Simulation summary

When the Ga_Si–S_O complex in alpha-quartz SiO₂ in P3₂21 (charge +2, C1 symmetry, local vibrational mode: the only one, mainly a stretch of O-S, in a phonon gap) is calculated with HSE06 at r²SCAN's lattice (remark: its lab check passed, but had no case like this; may lie within the host's longitudinal optical band), the ω_harm is 937 1/cm.
When the band of the scissor of NH2 bonded to Si (mixed with the scissor of NH2 bonded to Hf; one mode per cell) at the reacting site before the step N-Hf(NH2)(NMe2)2* + NH3 → N-Hf(NH2)2(NMe2)* + HNMe2 (earlier: Hf(NMe2)4 binds at N-H and loses NMe2 as HNMe2, then NH3 replaces the grafted group's NMe2 with NH2, releasing HNMe2) on β-Si₃N₄(0001) functionalized with NH₂ at 6.0/nm² and NH at 6.0/nm² (1.5 nm² surface cell) is calculated with PBEsol (remark: such values missed their lab check in r2SCAN+rVV10), the harmonic vibrational wavenumber ν̃ is 1459 1/cm.
We ran r²SCAN+rVV10 on the band of the bend of SiH bonded to three Si (4 modes per cell) beside the reacting site before the step SiH2Cl2(g) → SiH2Cl* + Cl* (at two bonded surface atoms (bare Si and bare Si)) on otherwise H-terminated Si(110) (1.3 nm² surface cell) and found that its intensity-weighted band centre (harmonic) is 631 1/cm and its ν̃_harm with H replaced by ²H is 471 1/cm.
We ran RPBE on the B_Ge–Oᵢ complex in Ge (at the measured lattice, charge -1, C1 but nearly Cs symmetry, local vibrational mode: the 3rd highest of 5, mainly a stretch of Ge-B) and found that its harmonic vibrational frequency (64-site supercell, single k-point) is 559 1/cm.